Simulation summary

Within r2SCAN+D3(BJ), 2H-niobium disulfide is found to have a density of states within about 0.2 eV of the Fermi level of 0.892 states/eV per atom, a shear modulus (Hill average) of 24.92 GPa, a Young's modulus (Hill average) of 64.72 GPa, an elastic constant C11 of 183.1 GPa, an elastic constant C12 of 71.58 GPa and an elastic constant C13 of 9.10 GPa.

PtCuAl (I4mm, No. 107) was studied in PET-OMat-S (machine-learned potential) (remark: without LO-TO splitting), where its top optical phonon equals 271 cm⁻¹.

GeSi4C4Sn (P3m1) (+1% biaxial strain in the (10-10) plane) was studied in PBEsol, where its volume equals 13 Å³ per atom.

Within rev-vdW-DF2, MnVN$_{2}$Br$_{2}$ (P$\bar{6}$m2, No. 187) (+0.75% biaxial strain parallel to (0001)) is found to have a net moment of 0.9 μB per atom.

Ge3Si13 (Cm) (-1.6% biaxial strain in the (001) plane) was studied in GFN1-xTB (tight binding), where its hole mass (harmonic mean over directions) equals 0.275 m_e, its energy relative to the unstrained cell equals 5.393 meV/atom and its mean in-plane stress, positive in tension equals -2.441 GPa.

When MgTiO3 (geikielite, R-3) is measured, the formation enthalpy is -1572.6 kJ/mol (298.15 K). LiNbO3-type magnesium titanate (R3c, No. 161) was studied in SevenNet-0 (machine-learned potential), where its energy of formation equals -3.0 eV per atom.

Ca$_{2}$SnTeO$_{6}$ (C2/m, No. 12) was studied in PBE, where its calculated band gap equals 1.3 eV.

PtSe2 (P-3m1) (on the lattice of PtS2) was studied in PBE, where its density of states within about 0.2 eV of the Fermi level equals 0.277 states/eV per atom and its mean Fermi velocity equals 5.332 10⁵ m/s.

Within r2SCAN+SOC, MoSiC2 (P3m1) is found to have a calculated band gap of 0.0 eV.

SrBaZr$_{2}$O$_{6}$ (Amm2, No. 38) was studied in PBE (remark: without LO-TO splitting), where its top optical phonon equals 727 cm⁻¹.

Within WC, Sc$_{3}$PbC (Pm$\bar{3}$m, No. 221) is found to have a bulk modulus of 105 GPa.

Within MACE-MPA-0 (machine-learned potential), Ga3Sb2As (P3m1) is found to have a volume of 28 Å³ per atom.